willemite-II Si3N4 in I-43d, C substituting for N, 1 in 16 by PBE+D3(BJ) (remark: doubtful: it includes the strain energy of another functional's geometry) -> ΔE_sub 3.39 eV